{"formula": "C14H12ClN3OS", "sg": "P-1", "xc": "r2SCAN+rVV10", "field gradient Vzz (O) [×10²¹ V/m²]": -16.5, "field gradient's asymmetry (O)": 0.07, "quadrupole coupling size (O) [MHz]": 10.2, "highest NQR line (O) [MHz]": 3.07, "field gradient Vzz (S) [×10²¹ V/m²]": 20.3, "field gradient's asymmetry (S)": 0.91}
{"formula": "PtCsAtO6", "sg": "P312", "xc": "DFT (r2SCAN)", "field gradient Vzz (Cs) [×10²¹ V/m²]": -15.1, "field gradient's asymmetry (Cs)": 0.00, "quadrupole coupling size (Cs) [MHz]": 1.26, "highest NQR line (Cs) [MHz]": 0.269, "field gradient Vzz (At) [×10²¹ V/m²]": 20.7, "field gradient's asymmetry (At)": 0.00}
{"formula": "InZnSc2", "sg": "P4/mmm", "xc": "DFT (r2SCAN)", "field gradient Vzz (Sc) [×10²¹ V/m²]": 0.07, "field gradient's asymmetry (Sc)": 0.97, "quadrupole coupling size (Sc) [MHz]": 0.377, "highest NQR line (Sc) [MHz]": 0.073, "field gradient Vzz (Zn) [×10²¹ V/m²]": -1.03, "field gradient's asymmetry (Zn)": 0.00}
{"formula": "Nb2GeB", "sg": "P63/mmc", "xc": "DFT (r2SCAN)", "field gradient Vzz (Nb) [×10²¹ V/m²]": -0.23, "field gradient's asymmetry (Nb)": 0.00, "quadrupole coupling size (Nb) [MHz]": 1.80, "highest NQR line (Nb) [MHz]": 0.300, "field gradient Vzz (Ge) [×10²¹ V/m²]": -14.3, "field gradient's asymmetry (Ge)": 0.00}
{"formula": "Tl2RbF3", "sg": "Pmc21", "xc": "r2SCAN+rVV10", "field gradient Vzz (Rb) [×10²¹ V/m²]": -1.51, "field gradient's asymmetry (Rb)": 0.17, "quadrupole coupling size (Rb) [MHz]": 4.88, "highest NQR line (Rb) [MHz]": 2.45}
{"formula": "Al4GaAg3La2", "sg": "P-4m2", "xc": "DFT (r2SCAN)", "field gradient Vzz (La) [×10²¹ V/m²]": 6.35, "field gradient's asymmetry (La)": 0.69, "quadrupole coupling size (La) [MHz]": 31.6, "highest NQR line (La) [MHz]": 6.43, "field gradient Vzz (Ga) [×10²¹ V/m²]": -6.00, "field gradient's asymmetry (Ga)": 0.00}
{"formula": "Ti3MgSr4O12", "sg": "Im-3m", "xc": "DFT (r2SCAN)", "field gradient Vzz (Sr) [×10²¹ V/m²]": -0.84, "field gradient's asymmetry (Sr)": 0.00, "quadrupole coupling size (Sr) [MHz]": 6.21, "highest NQR line (Sr) [MHz]": 1.03, "field gradient Vzz (Mg) [×10²¹ V/m²]": 0.00, "field gradient Vzz (Ti) [×10²¹ V/m²]": -5.75}
{"formula": "TlNa2CsF6", "sg": "R3", "xc": "DFT (r2SCAN)", "field gradient Vzz (Cs) [×10²¹ V/m²]": 10.9, "field gradient's asymmetry (Cs)": 0.00, "quadrupole coupling size (Cs) [MHz]": 0.904, "highest NQR line (Cs) [MHz]": 0.194, "field gradient Vzz (Tl) [×10²¹ V/m²]": 0.39, "field gradient's asymmetry (Tl)": 0.00}
{"formula": "RbNaRuO3", "sg": "C2/c", "xc": "DFT (r2SCAN)", "field gradient Vzz (Rb) [×10²¹ V/m²]": 5.57, "field gradient's asymmetry (Rb)": 0.66, "quadrupole coupling size (Rb) [MHz]": 18.0, "highest NQR line (Rb) [MHz]": 9.61, "field gradient Vzz (Na) [×10²¹ V/m²]": 0.54, "field gradient's asymmetry (Na)": 0.88}
{"formula": "Ca4PdCu3", "sg": "Pmm2", "xc": "DFT (r2SCAN)", "field gradient Vzz (Pd) [×10²¹ V/m²]": 4.70, "field gradient's asymmetry (Pd)": 0.68, "quadrupole coupling size (Pd) [MHz]": 75.0, "highest NQR line (Pd) [MHz]": 20.9}
{"formula": "C9H19O4PSi", "sg": "P21", "xc": "r2SCAN+rVV10", "field gradient Vzz (Si) [×10²¹ V/m²]": 3.36, "field gradient's asymmetry (Si)": 0.14, "field gradient Vzz (P) [×10²¹ V/m²]": -5.47, "field gradient's asymmetry (P)": 0.68}
{"formula": "Zn3NiNb2", "sg": "P63/mmc", "xc": "DFT (r2SCAN)", "field gradient Vzz (Nb) [×10²¹ V/m²]": 1.89, "field gradient's asymmetry (Nb)": 0.00, "quadrupole coupling size (Nb) [MHz]": 14.6, "highest NQR line (Nb) [MHz]": 2.44, "field gradient Vzz (Ni) [×10²¹ V/m²]": -0.16, "field gradient's asymmetry (Ni)": 0.00}